First-principles data

NiPt2Au in P4/mmm by r2SCAN meta-GGA -> Fermi-level DOS including spin-orbit effects 0.68 per eV per atom
ordered VW0.5Mo1.5 in Cmmm by r2SCAN meta-GGA -> elastic stiffness C11 383 GPa, elastic stiffness C12 159 GPa, elastic stiffness C13 223 GPa, elastic stiffness C22 458 GPa, elastic stiffness C23 157 GPa, elastic stiffness C33 393 GPa
Pd4CuSb in C2/m by r2SCAN meta-GGA -> Sb 5p orbital occupancy per atom 3.2, occupied Sb 5p band center relative to the Fermi level -4.87 eV
BaGe6N8 in Imm2 by r2SCAN shifted to the HSE06 gap -> refractive index n along [100] at λ = 589 nm 2.24, refractive index at 589 nm for light polarized along b 2.28, refractive index along the c axis at 589 nm 2.23
K3Na(SeO3)2 in P-3m1 by r2SCAN shifted to the HSE06 gap -> ordinary-ray index of refraction at a wavelength of 589 nm 1.72, refractive index along the c axis at 589 nm 1.60
strontium yttrium tantalate (Sr2YTaO6) in I4/m by r2SCAN meta-GGA -> valence-band separation E_v1 − E_v2 0.00 eV
V4ZnGeN2 in P-6m2 by r2SCAN meta-GGA -> cell volume per atom 11.8 Å^3/atom
FePt2Cu2 in C2/m by r2SCAN meta-GGA -> absolute local spin moment on Fe including SOC 3.34 μ_B, absolute local spin moment on Pt including SOC 0.24 μ_B, net spin magnetisation including spin-orbit coupling 3.73 μB per formula unit